Computed values

Crystal & System & Functional & Remark & Quadrupole coupling C_Q of ¹⁷O [MHz] & Field-gradient asymmetry η \\
\hline
amorphous InGaZnO4 & O atom (bonded to 3 In; 3.15 Å from the defect) at an O vacancy holding one H (charge +1; as H on metal; the missing O was bonded to 3 In and 1 Zn; nearest metals Zn at 2.1 Å, In at 2.1 Å, In at 2.6 Å, In at 2.8 Å and Ga at 3.0 Å) & r²SCAN & such values missed their lab check; a learned potential made the glass; the structure isn't a minimum in HSE06 & 5.72 & 0.12 \\